Computed values

orthorhombic ordered Mg₀.₅Zn₀.₅O (Pmc2₁), Au_{Mg} center, atomically ordered alloy; DD-RSH-CAM; closest gold–oxygen distance, charge state 0: 2.06 angstrom; off-center distance of the Au dopant, charge state 0: 0.40 angstrom; closest gold–oxygen distance, charge state -1: 2.04 angstrom; off-center distance of the Au dopant, charge state -1: 0.73 angstrom
corundum-type Ga₂O₃, Auᵢ center; r2SCAN; closest gold–oxygen distance, charge state +1: 2.12 angstrom; closest gold–gallium distance, charge state -1: 2.31 angstrom